Computed values

Compound; Space group; Case; Functional; Remark; Result
bixbyite In₂O₃; -; Si(In)–Zn(In) complex, charge +1, spin 1/2, on the In site with 6 O at a mean 2.19 Å and the In site with 6 O at a mean 2.19 Å, about C1 symmetry, nucleus: Si with 4 O at 1.65 to 1.68 Å, part of the defect, 2.63 Å from the atom with the most spin; HSE06; "a lower, rearranged state exists; the isotropic part lacks core polarization"; "principal ²⁹Si hyperfine value (smallest in size) 15.5 MHz; principal ²⁹Si hyperfine value (middle in size) 16.9 MHz; principal ²⁹Si hyperfine value (largest in size) 17.3 MHz"
Zr; P6₃/mmc, no. 194; beryllium diffusion via vacancies, replacing zirconium, with a zirconium-site vacancy as its partner; PBEsol on r2SCAN geometries; the same calculation in r2SCAN missed its lab check on differences between solutes; "activation energy of diffusion with equilibrium vacancies 3.17 eV; activation energy of diffusion at a fixed vacancy concentration 0.99 eV"
CH₂OH on Al/Cu-terminated η2-CuAl(001) (axis setting b < c < a); -; -; rev-vdW-DF2; -; "shortest bond from adsorbate C to surface Al 2.05 Å; shortest bond from adsorbate O to surface Al 1.98 Å; C-H bond length within the adsorbate 1.10 Å; C-O bond length within the adsorbate 1.51 Å; O-H bond length within the adsorbate 0.99 Å"
ZrHfO₄; Pc, no. 7; N(O)–Ta(Hf) complex, polar orthorhombic phase, Hf and Zr in alternate (001) planes, charge +1, spin 1/2, on the O site with 2 Hf and 1 Zr at a mean 2.11 Å, about C1 symmetry, nucleus: N with 1 Ta at 2.00 Å, 1 Hf at 2.25 Å and 1 Zr at 2.28 Å, part of the defect and with the most spin; r2SCAN on HSE06 geometries; this charge is never the stable one; "quadrupole coupling eQVzz/h of ¹⁴N 5.43 MHz; net spin on the atom (in its Voronoi cell) 0.807 electrons"